DFT results

r2SCAN+rVV10 predicts that C14H12N4 (space group P-1) has a heat of formation of 0.02 eV per atom.
r2SCAN+rVV10 gives Ba7PS5 (space group No. 63) a heat of formation of -2.10 eV per atom.
r2SCAN+U predicts that RaCuFeF7 (space group No. 5) has a heat of formation of -2.90 eV per atom.
r²SCAN gives 2H-Y2Ni7 a heat of formation of -0.33 eV per atom.
r2SCAN+U predicts that MnTeO4 (space group No. 65) has a heat of formation of -1.48 eV per atom.
r2SCAN+rVV10 gives Cu(NH3)2CO3 (space group No. 14) a heat of formation of -0.74 eV per atom.
r²SCAN gives Hf4FeCuP2 (space group No. 6) a heat of formation of -0.82 eV per atom.
r²SCAN predicts that BaPt(AsO4)2 (space group No. 12) has a heat of formation of -1.57 eV per atom.